DFT results

Task: estimate the HSEsol result for Mg3Zr in Cmmm.
Answer: calculated band-gap energy 0.00 eV

Task: estimate the HSE06 hybrid DFT result for LiMgZrAu in F-43m.
Answer: calculated band-gap energy 0.59 eV